Simulation summary

crystal	symmetry	case	method	remark	electronic density of states near the Fermi level (within about 0.2 eV) [states/eV per atom]
Ti$_6$TaIn$_5$	Cmmm, No. 65	(010) slab, 19.7 Å thick layer	HSE06	-	0.749
RhInBi	F-43m, No. 216	(110) slab, 11.4 Å thick layer	r2SCAN	doubtful	0.476
Y$_4$SiGeS$_2$	I-4m2, No. 119	(100) slab, 5.6 Å thick layer	PBEsol	-	0.155
ordered Zr$_{0.5}$Ti$_{0.5}$Si$_2$	Pmma, No. 51	(100) slab, 7.2 Å thick layer	r2SCAN+D3(BJ)	-	0.395
TaMoNiAl	F-43m, No. 216	(110) slab, 6.5 Å thick layer	HSE06	-	0.541
SrMg$_2$Zn$_2$In$_2$	R-3m, No. 166	(11-20) slab, 6.9 Å thick layer	r2SCAN	doubtful	0.372
Hf3NbC2Si2	P3m1	(11-20) surface, 8.0 Å film	PBEsol	-	0.441
LiYbCu$_2$P$_2$	P-3m1, No. 164	(10-10) slab, 10.2 Å thick layer	HSE06	-	0.325